Simulation summary

[GGA-PBEsol] La4Au2Ag3 (space group P-3m1): density of states within about 0.4 eV of the Fermi level = 0.772 states/eV per atom
[GGA-PBEsol] L10 PtMn, Ni(Mn) center, 1-in-16 replacement: density of states within about 0.4 eV of the Fermi level = 0.699 states/eV per atom, spin polarisation near the Fermi level = 7.25 %, net spin moment of the cell = 3.04 μB, largest spin moment on one atom = 3.508 μB
[r²SCAN] hexagonal BaPd2Al9 (space group P6/mmm), neutral V(Pd) center, calculated in a cell of 24 atoms: density of states within about 0.4 eV of the Fermi level = 0.312 states/eV per atom
[r²SCAN] orthorhombic ScFe2CP (space group Cmcm): density of states within about 0.4 eV of the Fermi level = 0.543 states/eV per atom